Simulation summary

Task: estimate the r2SCAN result for the (101) surface of Mg2Sn2As3P (C2).
Answer: γ_surf 0.72 J/m²